Calculated properties

PET-OMAD-S+D3(BJ) (machine-learned potential) predicts that BeCd2HgSe4 in Pmm2, #25 has a lowest optical phonon at the zone centre (negative if imaginary) of 19.33 cm⁻¹, a mean lattice thermal conductivity at 300 K of 1.436 W/(m K) and a mean lattice thermal conductivity at 300 K with a single isotope of each element of 1.453 W/(m K). LDA predicts that MgC2 in P42/mnm has a lowest optical phonon at the zone centre (negative if imaginary) of -110.5 cm⁻¹. r2SCAN+D3(BJ) predicts that BaCdO2 in P3121 has a lowest optical phonon at the zone centre (negative if imaginary) of 20.58 cm⁻¹, a mean electronic relative permittivity of 4.096, a long-wavelength refractive index (mean over directions) of 2.024 and a birefringence (extraordinary less ordinary index) of -0.007. PET-OMat-S (machine-learned potential) predicts that ordered MgS0.5Te0.5 in P3m1, #156 has a lowest optical phonon at the zone centre (negative if imaginary) of 31.16 cm⁻¹. PBEsol predicts that SnPb3STe3 in Pmm2, #25 has a lowest optical phonon at the zone centre (negative if imaginary) of 18.02 cm⁻¹. PET-OMAD-S (machine-learned potential) predicts that BaPtInSn2 in Imm2 has a lowest optical phonon at the zone centre (negative if imaginary) of 48.84 cm⁻¹. r2SCAN gives Na2LaBiS4 in P2/m, #10 (+0.5% uniaxial strain along [100]) a lowest optical phonon at the zone centre (negative if imaginary) of 40.20 cm⁻¹, a mean electronic relative permittivity of 5.951 and a long-wavelength refractive index (mean over directions) of 2.439. PET-OMat-S (machine-learned potential) predicts that Mo2VC in P63/mmc has a lowest optical phonon at the zone centre (negative if imaginary) of -69.31 cm⁻¹. PBEsol predicts that K2Li4BiAs in Pmm2, #25 has a lowest optical phonon at the zone centre (negative if imaginary) of 61.48 cm⁻¹. PBEsol0 gives RbCrS2 in R3m, #160 (+2% biaxial strain in the (10-10) plane) a lowest optical phonon at the zone centre (negative if imaginary) of 79.29 cm⁻¹. PBEsol gives Ba2Al6BiSb in Amm2 a lowest optical phonon at the zone centre (negative if imaginary) of 37.55 cm⁻¹. HSE06 predicts that YTaAs in I4/mmm, #139 (+2.25% biaxial strain in the (001) plane, other dimensions held) has a lowest optical phonon at the zone centre (negative if imaginary) of 115.4 cm⁻¹.